DFT results

We ran PBE0-D3(BJ) on the gas-phase reaction YCl2(OtBu) → YCl2 + OtBu and found that its reactant Y-O distance to the leaving group is 1.965 angstrom, its total Wiberg-Mayer bond index to the leaving ligand is 1.05, its relaxed force constant of the bond that breaks is 351 N/m, its net charge on the dissociating ligand in the undissociated reactant from Bader analysis is -0.67 e and its ΔE$_{elec}$ for dissociation into unrelaxed fragments is 497 kJ mol⁻¹.